the reaction IrO(EtCp)* → Ir(EtCp)* + O* on Ir(111) was studied in harmonic transition-state theory on rev-vdW-DF2 (remark: this method missed its lab check on barriers), where its lg(k_fwd/s⁻¹) at 200 °C equals 8.4, its lg(k_fwd/s⁻¹) at 300 °C equals 9.4, its lg(k_fwd/s⁻¹) at 400 °C equals 10.1 and its log10 k_b (s⁻¹ per site, unit coverages) at 300 °C equals 6.2. Within harmonic transition-state theory on r²SCAN+rVV10//rev-vdW-DF2, the F-transfer step from adsorbed MoF2 to the Mo(321) surface, MoF2* → MoF* + F* (remark: the same calculation in rev-vdW-DF2 missed its lab check on barriers) is found to have a lg(k_fwd/s⁻¹) at 200 °C of 12.9, a lg(k_fwd/s⁻¹) at 300 °C of 12.9, a lg(k_fwd/s⁻¹) at 400 °C of 12.9 and a log10 k_b (s⁻¹ per site, unit coverages) at 300 °C of 6.5.